First-principles data

Within r²SCAN + T-matrix and Boltzmann transport, interstitial Ni (Ni_i) in carbon (Fd-3m) (charge state +1, 1 unpaired electron, free-carrier scattering neglected, defect concentration 1 × 10²⁰ cm⁻³, T = 300 K, RTA) (remark: this method missed its lab check on dopants that give free carriers; leaves out scattering by the defect's spin or reorientation; may not be converged in the phonon mesh; rough, as its electronic state depends on the k-points; rough, as an atom is too loosely held to be harmonic) is found to have an upper cutoff frequency for 50% of the cumulative phonon thermal conductivity of 8.3 THz and a mean free path below which phonons carry 50% of the heat of 120 nm.
Ga on the Zn site (Ga_Zn) in zinc-blende ZnTe (defect charge +1, conc. 1E20 cm-3, temp. 300 K, relaxation-time approx., w/o free-carrier scattering) was studied in r²SCAN + T-matrix and Boltzmann transport (remark: this method missed its lab check on dopants that give free carriers; the defect's scattering is probably a little low), where its upper cutoff frequency for 50% of the cumulative phonon thermal conductivity equals 0.98 THz and its mean free path below which phonons carry 50% of the heat equals 370 nm.
Within r²SCAN + T-matrix and Boltzmann transport, Ni on the Ga site (Ni_Ga) in beta-gallium(III) oxide (C2/m) (BTE-RTA at 300 K, defect density 1e20 cm⁻³, oct. Ga site, defect charge +1, no ph-e scattering) (remark: this method missed its lab check on dopants that give free carriers; the defect's scattering is probably a little low; the change in the bonds probably reaches beyond the atoms calculated) is found to have an upper cutoff frequency for 50% of the cumulative phonon thermal conductivity of 2.2 THz and a mean free path below which phonons carry 50% of the heat of 85 nm.